Br2 adsorbed on the clean Ru(0001) surface (coverage 0.99 per nm², reacted: split into 2 × Br (on Ru), 1 Br-Br bond opened) was studied in RPBE, where its shortest bond from adsorbate Br to surface Ru equals 2.63 Å.